Computed values

At the r2SCAN+rVV10 level, the band of the bend of CH bonded to two C and Ru (mixed with the C-C stretch of CH bonded to two C and Ru; the 4th highest in wavenumber of 5 such; 2 modes per cell) at the reacting site after the step O-H* + Ru(EtCp)(dmpd) → O-Ru(EtCp)* + Hdmpd (dmpd = 2,4-dimethylpentadienyl) on (101) surface of α-cristobalite SiO$_2$ with 4.9 Q³ silanols/nm² (computational cell 1.6 nm² in area) (remark: such values missed their lab check in r2SCAN+rVV10; the product may have lower forms) shows a harmonic wavenumber (intensity-weighted mean) of 1026 cm-1.